Computed values

formula; symmetry; system; functional; remark; minimum Si–Si nearest-neighbor distance [Å]; smallest separation between any silicon atom and its nearest nickel neighbour [Å]; minimum Ni–Ni nearest-neighbor distance [Å]
Ni2Si; Pnma, #62; Si lattice sites left vacant at random, 12.0 defects per 100 lattice sites, i.e. 36% of the Si sublattice; DFT (PBEsol); "the lattice partly rebuilt itself on relaxing; not fully relaxed"; 2.71; 2.16; 2.24